formula, space group, case, theory, static refractive index in the independent-particle approximation, static birefringence Δn (IPA)
RuBi12O20, No. 146, "gap: HSE06, wavelength: 589, thickness: 500", "r2SCAN with independent particles and HSE06's gap, at long wavelengths", 2.36, 0.023